Formula & Space group & Case & Functional & Remark & Volume per atom [Å³/atom] \\
\hline
SrCaPtAl & R3m & - & AM05 & - & 30.7 \\
Hg$_3$GeO$_4$ & P1 & - & HSE06+D3(BJ) & - & 17.7 \\
Mg2Zn2S3Te & P3m1 & - & r2SCAN meta-GGA & - & 23.4 \\
Heusler ZrPd$_2$Al & - & - & r2SCAN meta-GGA & - & 16.6 \\
Zr$_2$Co$_2$Ag & C2/m & - & HSE06 hybrid DFT & doubtful: it relaxed to a cell whose proportions differ from the given one's by over 8% & 17.6 \\
SrInSn4 & C2/m & - & HISS & - & 29.3 \\
Pd2P & Fm-3m & - & optB88-vdW & - & 16.0 \\
YSc2Ga2N5 & R-3m & - & GGA-PBEsol & - & 11.1 \\
Zr$_4$Al$_5$B$_3$ & P$\bar{6}$m2 & - & DFT-LDA & - & 14.5 \\
Mg$_3$ZnO$_4$ & Pmmm & at a pressure of 12 GPa & SCAN+rVV10 & - & 8.7 \\
SrCaAg$_2$Au$_2$Si$_4$ & C222 & - & MACE-MPA-0 (machine-learned potential) & - & 19.9 \\
LuCoF6 & R-3 & - & r2SCAN meta-GGA & - & 14.4 \\
MgHgSe2 & Pmn21 & - & HSE06 hybrid DFT & - & 27.9 \\
AgTaCl$_6$ & R$\bar{3}$ & - & BEEF-vdW & - & 27.2 \\
Cu2GaBS4 & I-4 & - & r2SCAN meta-GGA & - & 16.3 \\
MgCd$_5$S$_4$Se$_2$ & Cm & - & PET-OMat-S (machine-learned potential) & - & 26.9 \\
AgIn$_3$Sb$_2$Te$_2$ & P$\bar{4}$m2 & (001)-plane biaxial strain: +2% & GGA-PBEsol & - & 34.3 \\
Sr2AlAsO6 & Fm-3m & - & GGA-PBEsol & - & 10.8 \\
KGaGeSe$_2$S$_2$ & C2 & - & optB88-vdW & - & 27.7 \\
In$_3$Te$_2$ & C2/m & - & GGA-PBEsol & - & 29.7 \\
Al$_2$GaB$_6$ & R$\bar{3}$m & - & GGA-PBEsol & - & 8.8 \\
Ag$_3$AuAl$_4$ & P4/mmm & - & r²SCAN+SOC & - & 16.4 \\
Mg4SnSe2Te3 & R3m & - & PET-OMat-S (machine-learned potential) & - & 25.5 \\
SrAgZn$_2$Al & Imm2 & - & DFT-LDA & - & 19.8 \\